At the DFT (PBEsol) level, Al5P4As [I-4] (-3% biaxial strain in the (001) plane) shows an electron effective mass of 0.32 m_0. At the RPBE+U level, zinc-blende copper iodide ((111) biaxial strain, ε = +1%) shows a harmonic average of the effective mass of holes over crystal directions of 0.515 m_0, a strain energy of 0.966 meV atom⁻¹ and an average in-plane normal stress (+ tensile, − compressive) of 0.540 GPa. Experiment gives unstrained CuI (F-43m) a hole mass of 1.4 m_e (from emission band temperature shift, exciton-electron collision emission).